Simulation summary

[DFT-HSE06] hexagonal MgPbSSe (space group P-6m2, hexagonal): lattice constant a = 3.950 Å, lattice constant c = 13.90 Å, density = 6.056 g/cm³, mean distance to the nearest neighbour = 2.818 Å, shortest distance between two atoms = 2.737 Å
[BEEF-vdW] AgZn2Ga (space group P4/mmm), Cu substituting for Zn, 1 in 16 (remark: doubtful: the k-mesh, or the interpolation on it, may be too coarse): density of states within about 0.4 eV of the Fermi level = 0.262 states/eV per atom
[r2SCAN+rVV10] tetragonal Sr2FeO3F (space group I4mm, tetragonal), neutral V_O center (next to 1 Fe), 28-atom supercell: net spin moment of the cell = 0.000 μB, largest spin moment on one atom = 3.794 μB
[DFT-r2SCAN] MnFePt3Ni3 (space group P-4m2), Cr substituting for Mn, 1 in 4: density of states within about 0.4 eV of the Fermi level = 0.516 states/eV per atom, spin polarisation near the Fermi level = -21.46 %, net spin moment of the cell = 41.33 μB, largest spin moment on one atom = 4.005 μB
[DFT-r2SCAN] TaWMo3 (space group I4mm): formation energy = -0.12 eV per atom
[DFT-HSE06] CsPrS2 (space group R-3m): density of states within about 0.2 eV of the Fermi level = 0.659 states/eV per atom, spin polarisation near the Fermi level = 100 %, largest spin moment on one atom = 2.031 μB
[vdW-DF-cx] Cu2O (space group Pn-3m), In substituting for Cu, 1 in 32 (remark: doubtful: it includes the strain energy of another functional's geometry): substitution energy = 0.00 eV
[DFT-HSE06] K2CuBrCl6 (space group I4/mmm): formation energy = -0.97 eV per atom
[HSE12] BaMgAu2, (11-20) film, about 14 Å thick (on the ordered crystal's own axes), with Pd for the outermost Au: density of states within about 0.2 eV of the Fermi level = 0.309 states/eV per atom
[DFT-HSE06] Ti3WRu2, slab model of the (110) surface, with a thickness of about 9 Å (remark: doubtful: this k-mesh is coarse for a metal): work function = 4.64 eV
[r2SCAN+D3(BJ)-ATM] trigonal In4Al7GeAs10Sb2 (space group P3m1, trigonal), middle one of the dopant pairs: computed gap between filled and empty levels = 0.000 eV
[DFT-PBEsol] tetragonal Mn2FePdNi2 (space group P4mm, tetragonal), (110) slab, slab thickness = 5.8 Å: density of states within about 0.2 eV of the Fermi level = 0.835 states/eV per atom, spin polarisation near the Fermi level = -32.50 %, largest spin moment on one atom = 3.930 μB